Calculated properties

DFT (PBEsol) run on α-cristobalite SiO2(101) surface with 4.9 single silanol groups per nm², band of the bend of OH bonded to Si (mixed with the bend of CH bonded to two C and Hf; the higher in wavenumber of 2 such; one mode per cell) at the reacting site after the step O-H* + Hf(MeCp)2Me(OMe) → O-Hf(MeCp)2(OMe)* + CH4, in-plane cell area of 1.6 nm² (remark: such values missed their lab check in r2SCAN+rVV10; the product may have lower forms) finished: band position (harmonic approximation) = 1053 cm^-1
rev-vdW-DF2 run on pristine Si(001)(2×1), band of the Ge-H stretch of GeH bonded to three Si (one mode per cell) at the reacting site after the step PH3(g) → PH2* + H* (at the two atoms of one dimer (bare Si and bare Ge)), in-plane cell area of 2.4 nm² (remark: the product may have lower forms) finished: band position (harmonic approximation) = 1985 cm^-1
rev-vdW-DF2 run on β-Si3N4(0001) surface terminated with 6.0 NH2 and 6.0 NH per nm², band of the Si-N stretch of NH2 bonded to Si (mixed with the motion of the slab's own bonds; 3 modes per cell) at the reacting site before the step N-H* + MoCl5 → N-MoCl4* + HCl, in-plane cell area of 1.5 nm² (remark: such values missed their lab check in r2SCAN+rVV10) finished: intensity-weighted mean harmonic frequency = 808 cm^-1
HSE06 at r2SCAN's lattice run on hafnium dioxide (HfO2) (space group Pca21), H_{i}, charge +1, C1 symmetry, local vibrational mode: the 2nd highest of 3, a bend or wag of H across its bond to O finished: harmonic wavenumber ν̃ = 977 cm^-1